monoclinic hafnium(IV) oxide, complex of substitutional Zr on the Hf site and substitutional W on the Hf site, charge +1, spin 1/2, about C1 symmetry, nucleus: Hf with 7 O at 2.03 to 2.24 Å, 3.3 Å from the atom with the most spin | HSE06 hybrid DFT | net spin on the atom (in its Voronoi cell): 0.001 electrons